{"compound": "CdMg2O3", "space_group": "Cmc21, orthorhombic", "method": "DFT-HSE06", "theoretical minimum vertical gap between the valence and conduction bands [eV]": 3.55, "crystallographic density D_x [g cm⁻³]": 4.42, "formation energy with respect to competing phases [meV/atom]": 62}
{"compound": "Ga4SbAs3", "space_group": "P-43m", "measured": "GaAs0.75Sb0.25 (alloy, F-43m): band gap 1.08 eV (film, 300 K, photoemission)", "method": "DFT-HSE06", "theoretical minimum vertical gap between the valence and conduction bands [eV]": 0.83}
{"compound": "BaLa2S5Zn", "space_group": "I4/mcm, tetragonal", "method": "DFT-HSE06", "theoretical minimum vertical gap between the valence and conduction bands [eV]": 2.30, "theoretical electronic band gap E_g with SOC included [eV]": 2.29, "crystallographic density D_x [g cm⁻³]": 4.87, "formation energy with respect to competing phases [meV/atom]": 3}
{"compound": "Be2N2Sr", "space_group": "I4/mcm, tetragonal", "method": "DFT-HSE06", "theoretical minimum vertical gap between the valence and conduction bands [eV]": 3.19, "theoretical electronic band gap E_g with SOC included [eV]": 3.07, "crystallographic density D_x [g cm⁻³]": 3.77, "formation energy with respect to competing phases [meV/atom]": -121}